First-principles data

Formula	Space group	Method	Result
cubic MgTiPtPd	F-43m	EAM (force field)	shear modulus (Hill average) 32.46 GPa; Young's modulus (Hill average) 90.98 GPa; elastic constant C11 163.5 GPa; elastic constant C12 148.6 GPa; elastic constant C44 76.23 GPa; Poisson's ratio (Hill average) 0.401
tetragonal Cs<sub>2</sub>CaMgAs<sub>2</sub>	P-4m2	PET-MAD-S 1.6 (machine-learned potential)	shear modulus (Hill average) 15.16 GPa; Young's modulus (Hill average) 37.21 GPa; elastic constant C11 50.57 GPa; elastic constant C12 10.74 GPa; elastic constant C13 13.42 GPa; elastic constant C33 31.88 GPa